Calculated properties

Formula  Symmetry  System  Method  Remark  Result
HfZrO4  Pc  W on Hf's site next to a vacancy of O, polar orthorhombic phase, Hf and Zr in alternate (001) planes, charge -1, spin 1/2, on the O site with 1 Hf and 2 Zr at a mean 2.11 Å, about C1 symmetry, nucleus: Zr with 7 O at 2.03 to 2.32 Å, 3.44 Å from the atom with the most spin  r2SCAN on HSE06 geometries  hardly checked against measurements for such a metal; this charge is never the stable one; the ground state is unsure; the isotropic part is numerically unsure by about 3 MHz; the isotropic part lacks core polarization; in a test radical the isotropic part was over 25% off the all-electron value  isotropic ⁹¹Zr HFCC -6.58 MHz
HfC  Fm-3m, cubic  osmium diffusion by exchange with a vacancy, occupying the C lattice site, associated with a missing C atom  r²SCAN  not checked against measurements  solute–vacancy binding enthalpy at 0 K (positive when the pair is bound) 0.60 eV
Si(100)-(2×1), with one OH and one H on each dimer, and every OH on the same side of the row  -  band of the Si-O stretch of O bonded to Mo and Si (mixed with the Mo-O stretch of O bonded to Mo and Si; one mode per cell) at the reacting site before the step O-H* + O-MoO2Cl* → (O)2MoO2* + HCl (earlier: MoO2Cl2 binds at O-H and loses Cl as HCl), 1.2 nm² cell  GGA-PBEsol  not checked against measurements; another conformer than in r2SCAN+rVV10  IR intensity per cell with the field normal to the surface 3.0 km/mol
one additional Sb atom in an sp²-bonded amorphous BN network  -  lowest-energy site per supercell, averaged over supercells  DD-PBE0 on r2SCAN geometries  not checked against measurements; the glass is a bond-switching model; the guest binds to a flaw of the glass in some cells; an electronic state is unsure  transition level ε(−/0) measured from the VBM 2.72 eV
Ti_Ga near the a-Al$_{2}$O$_{3}$/a-InGa$_{3}$Zn$_{2}$O$_{8}$ interface  -  z = 0.4 Å into a-InGa$_{3}$Zn$_{2}$O$_{8}$ (z = 0 at interface 1), bonding neighbors: 4 O  HSE  one site in one model; this method missed its lab check  isotropic hyperfine coupling constant A$_{iso}$ of the 47Ti nucleus with the most spin density, charge state 0 -47.4 MHz
Si on C's site near the interface of SiO2 on 4H-SiC(1-100)  -  2.1 Å into the 4H-SiC from interface 2, at a site bonded to 4 Si  HISS  one site in one model; includes a wider rearrangement of the stack; its rebonding leaves an atom further out short of a bond; not converged with the cell's size; its depth differs with its charge; the same calculation in HSE06 missed its lab check  thermodynamic charge-state transition energy (+4/+2) measured from the valence band top of 4H-SiC 0.37 eV
interstitial H defect in the near-interface region of model 3 of the SiO$_{2}$/Si(001) stack  -  on the a-SiO$_{2}$ side, 1.3 Å from interface 1, bonds to Si: 1 at charge +1, 1 at charge -1  TASK  one site in one model; shallow levels aren't counted  charge state stable for all Fermi levels in the Si band gap 1 e
grain boundary diffusion of F along the Σ3(111)[1-10] symmetric tilt boundary of fcc Rh  -  -  GGA-PBEsol  the same calculation in r2SCAN missed its lab check  E$_{m}$(F_Rh–V_Rh) along [1-10] 1.89 eV; E$_{m}$(F_Rh–V_Rh) along [11-2] 1.89 eV; energy barrier for interstitial fluorine migration parallel to [1-10] 0.76 eV; energy barrier for interstitial fluorine migration parallel to [11-2] 0.76 eV